Simulation summary

r²SCAN+rVV10 run on Mg2Zn2SiN4 (P-1) finished: net magnetic moment = 0.0 μB per atom
r²SCAN+rVV10 run on Hg2SnS4(112) slab (P-42m) finished: surface energy = 0.4 J/m²